r2SCAN gives an O atom (bonded to 1 In, 1 Ga and 1 Zn at 1.80 to 2.10 Å) in amorphous InGaZnO4 (cooled at 270 K/ps) (defect-free, quenched sample 8) (remark: such values missed their lab check; a learned potential made the glass) a NQCC C_Q for ¹⁷O of 6.08 MHz and an electric field gradient asymmetry parameter of 0.68.